Simulation summary

Q: What does DFT-PBE give for LiNbO3-type MnSnO₃ (remark: not the ground state)?
A: The largest spin moment on one atom is 4.324 μB.

Q: What does DFT (r2SCAN) give for LiMn2BiO4 in P4/nmm?
A: The largest spin moment on one atom is 4.370 μB.

Task: estimate the PBE+U result for Mn₂ZrTiO₆ in R3 (ε = +1.5% along [11̄00], all other strain components zero).
Answer: largest spin moment on one atom 4.546 μB

Q: What does DFT (r2SCAN) give for CaEuAl₈ in Cmmm?
A: The largest spin moment on one atom is 6.514 μB.

Task: estimate the HSE03 result for Fe3O4 in F-43m.
Answer: largest spin moment on one atom 3.807 μB
When Fe3O4 (Fd-3m) is measured, the ordered moment is 3.6 μB (single crystal, for Fe, 298 K, B (octahedral) site, possibly 1.2% Ti, room temperature uncertain).

Q: What does DFT (r2SCAN) give for Rb3MnGe2O7 in C2/c?
A: The largest spin moment on one atom is 3.640 μB.

Task: estimate the DFT-PBEsol result for KNaFeF₄ in I4mm (ε = +2% along [001], all other strain components zero).
Answer: largest spin moment on one atom 3.250 μB, energy relative to the unstrained cell 1.507 meV/atom and uniaxial stress, positive in tension 1.565 GPa

Q: What does DFT-PBEsol give for VAlO₃ in Pnma?
A: The largest spin moment on one atom is 1.528 μB and the energy relative to the R32 structure is 96.73 meV/atom.

Task: estimate the PBE+U result for Cs₄Rb₂Mn₂O₅ in C2/m.
Answer: largest spin moment on one atom 4.420 μB

Task: estimate the hybrid DFT (HSE06) result for FeSbO₄ in Cmmm (ε_[010] = +1.2%, uniaxial).
Answer: largest spin moment on one atom 4.069 μB

Q: What does DFT (r2SCAN) give for Sr₂Ni₇Cd₃O₁₄ in C2/m?
A: The largest spin moment on one atom is 0.940 μB.

Task: estimate the hybrid DFT (HSE06) result for LiVS₂ in C2/m.
Answer: largest spin moment on one atom 1.759 μB